First-principles data

surface-hydroxylated (-111)-oriented monoclinic HfO2 carrying 2.3 terminally bound and 2.3 bridged OH per nm², reaction O-H* + MoO2Cl2 → O-MoO2Cl* + HCl at a full inhibitor layer of (dimethylamino)trimethylsilane (bound by SiMe3(NMe2) + H* → SiC3H9* + C2H7N; 3.1 per nm²), 1.31 nm² cell, gas at 10 Pa | transition-state theory on optB88-vdW//r2SCAN+rVV10 (remark: not checked against measurements; from a constrained structure, not a true saddle; the products lie above the transition state; with estimated vibrations) | log10 of the forward rate constant from the adsorbed state (s⁻¹) at 400 °C: 1.6